DFT results

r²SCAN+rVV10 gives triclinic C6H26N4O10S2 in #2 an effective mass of electrons of 1.40 m₀.
r2SCAN meta-GGA predicts that monoclinic BLiO3Yb in #14 has an electron occupation of the 5d subshell per ytterbium atom of 0.9, an ytterbium 5d band centre (filled states only, valence band top at zero) of -7.83 eV, an electron occupation of the 4f subshell per ytterbium atom of 13.9, an ytterbium 4f band centre (filled states only, valence band top at zero) of -0.11 eV, an electron occupation of the 2p subshell per boron atom of 1.1 and a boron 2p band centre (filled states only, valence band top at zero) of -9.23 eV.
r²SCAN+U gives trigonal Ba3BiFe2O8 in #164 a net spin moment of 0.00 μB per atom.
HSE06 hybrid DFT gives trigonal Br6Li2Mn in #162 a computed band gap of 1.21 eV.
r2SCAN meta-GGA predicts that Sr3In2Si4 in C2/m has a plasma energy of 1.71 eV, a root-mean-square Fermi velocity of 4.41 ×10⁵ m/s, a product of electrical resistivity ρ and carrier mean free path λ of 79.0 ×10⁻¹⁶ Ω m², a minimum plasma energy ħω_p of 1.12 eV, a plasma frequency along the direction where it is highest of 2.01 eV and a ρλ product along the best axis of 58.8 ×10⁻¹⁶ Ω m².
r²SCAN+rVV10 predicts that monoclinic Ac2K2NpS6 in #12 has a VB effective density of states at room temperature of 3.1e+20 cm⁻³, a separation of the two highest valence bands in the VBM spin channel of 0.01 eV and an energy separation between the spin-up and spin-down valence-band maxima of 0.62 eV.
r2SCAN meta-GGA predicts that Ca(OH)Br in P63mc has a principal component of the electric field gradient at the calcium site of 3.66 ×10²¹ V/m², a ηQ(Ca) of 0.00, a magnitude of the Ca quadrupole coupling constant of 3.62 MHz, a highest nuclear quadrupole resonance frequency of calcium of 0.775 MHz, a principal component of the electric field gradient at the oxygen site of 11.7 ×10²¹ V/m² and a ηQ(O) of 0.00.
r2SCAN meta-GGA gives RhPdZnSn in I-4m2 a plasma energy of 6.43 eV, a root-mean-square Fermi velocity of 8.08 ×10⁵ m/s, a product of electrical resistivity ρ and carrier mean free path λ of 10.8 ×10⁻¹⁶ Ω m², a minimum plasma energy ħω_p of 5.42 eV, a plasma frequency along the direction where it is highest of 8.08 eV and a ρλ product along the best axis of 7.28 ×10⁻¹⁶ Ω m².
r2SCAN meta-GGA gives orthorhombic LiNpO8Sb2 in #65 a magnitude of the Np spin magnetic moment with spin-orbit coupling of 1.67 Bohr magnetons and a total spin magnetization with SOC of 1.90 μB per formula unit.
HSE06 hybrid DFT predicts that monoclinic Cl6OsPb in #15 has a computed band gap of 1.68 eV.
r²SCAN+rVV10 predicts that monoclinic Cl2I4In2Zr in #12 has an effective mass of electrons in the layer plane of 0.75 m₀, an electron DOS effective mass of 1.2 m₀, an effective conduction band density of states (300 K) of 3.1e+19 cm⁻³, a ΔE to next CB of 0.58 eV, a hole mass of 1.5 m₀ and an effective mass of holes within the layers of 1.6 m₀.
r2SCAN meta-GGA gives MnCr2Se4 in C2/m a hole effective mass at 9° from the c* axis of 0.52 m₀, an effective hole mass parallel to b of 0.60 m₀ and a valence-band hole effective mass at an angle of 9° to a of 1.9 m₀.
r²SCAN+rVV10 gives tetragonal K2OSb2Sc2 in #139 an electron occupation of the 5p subshell per antimony atom of 4.3, an occupied Sb 5p band centre relative to EF of -1.64 eV, an electron occupation of the 2p subshell per oxygen atom of 5.0 and an occupied O 2p band centre relative to EF of -4.61 eV.
r²SCAN+U+rVV10 gives triclinic C14H28CoN2O12 in #2 a mean Bader basin volume V_Bader of N of 12.6 Å^3, a mean Bader basin volume V_Bader of H of 3.5 Å^3, a mean Bader basin volume V_Bader of Co of 9.2 Å^3, a mean Bader basin volume V_Bader of C of 8.8 Å^3 and a mean Bader basin volume V_Bader of O of 17.7 Å^3.
r²SCAN+U gives orthorhombic LuMnO3 in #62 a principal component of the electric field gradient at the lutetium site of -17.5 ×10²¹ V/m², a ηQ(Lu) of 0.23, a magnitude of the Lu quadrupole coupling constant of 1478 MHz, a highest nuclear quadrupole resonance frequency of lutetium of 315 MHz, a principal component of the electric field gradient at the manganese site of -1.14 ×10²¹ V/m² and a ηQ(Mn) of 0.42.
r2SCAN meta-GGA predicts that Y6CrGe2S14 in P1 has a Pugh's ductility index (B/G) of 2.22, a longitudinal sound velocity vL of 5.06 km/s, a S-wave velocity VS of 2.69 km/s, a vm of 3.00 km/s, a TD of 323 K and a κL,min of 0.76 W/(m·K).